Neutral Va<sub>Zr</sub> (site 2 of 5) in Hf<sub>2</sub>Zr<sub>5</sub>C<sub>3</sub>N<sub>4</sub> [Cm] (42-atom cell) was studied in DFT (r2SCAN), where its average outward movement of the atoms coordinating the defect site equals 0.140 Å and its largest atomic shift in the host crystal equals 0.161 Å.